- Mn at the Σ11 (113) symmetric tilt boundary about [1-10] in fcc Rh, replacing Rh, 2.78 solute atoms per nm²: LDA + Landauer transport (remark: the same calculation in r2SCAN missed its lab check on pure metals' clean boundaries; what a magnetic solute adds depends strongly on the functional; may not be converged) RA of the spin-up channel alone 0.447 fΩ m², spin-down channel area-specific resistance 0.614 fΩ m²